DFT results

ZrCo6Si6 [P6/mmm, hexagonal] by DFT (PBEsol) => formation energy -0.68 eV/atom
ZrHfO4 [P-4m2] by WC => calculated smallest direct gap 4.227 eV